Computed values

| Formula | Symmetry | Case | Theory | Result |
|---|---|---|---|---|
| S₆ScY₅ | No. 12 | - | r2SCAN meta-GGA | mean atomic volume 21 Å3/atom |
| CaLaAgTe2Se | Cmcm | - | r2SCAN+rVV10 | calculated minimum vertical gap between the valence and conduction bands 1.43 eV; calculated SOC-corrected band gap 1.09 eV |
| Sr2IrPt3Ga4 | P-4m2 | 193Ir Mössbauer spectrum | r2SCAN meta-GGA | Ir isomer shift relative to Ir metal -0.30 mm/s |
| Tl3FeCl5 | I422 | - | r2SCAN+U+rVV10 | maximum sphere-projected spin moment 3.49 μ_B; average spin splitting in the highest 1 eV of occupied states 0.010 eV; mean spin splitting ⟨ΔEs⟩ of the empty bands (lowest 1 eV) 0.008 eV; E(best non-AM order) − E(best AM order) 0.3 meV per magnetic atom |
| HfS₆Ti₂ | No. 162 | - | r2SCAN+rVV10 | energy spacing of the two uppermost valence bands 0.00 eV |
| AgCu₇ | No. 12 | - | r2SCAN meta-GGA | ρλ product along the least favorable axis 8.19 ×10⁻¹⁶ Ω m² |
| FrGa₃ | No. 119 | - | r2SCAN meta-GGA | mean atomic volume 27 Å3/atom |
| Cs2MgZnF6 | R-3m | - | r2SCAN meta-GGA | mean Bader atomic volume of cesium 30.1 Å^3; mean Bader atomic volume of magnesium 4.7 Å^3; mean Bader atomic volume of zinc 8.9 Å^3; mean Bader atomic volume of fluorine 14.1 Å^3 |